DFT results

At the rev-vdW-DF2//r²SCAN+rVV10 level, the reaction Ru(acac)3 → Ru(acac)2* + acac* (Ru(acac)3 = tris(acetylacetonato)ruthenium) on amorphous HfO2 with 6.7 OH per nm² (2.39 nm² cell) (remark: r2SCAN+rVV10 missed its lab check on barriers; a higher saddle may lie on the way; a lower path may exist; one patch of a glass that a learned potential made; the saddle covers only part of the step) shows a ΔE‡ (from the adsorbed state) of 1.89 eV and a transition-state energy relative to the separated reactants of 0.70 eV.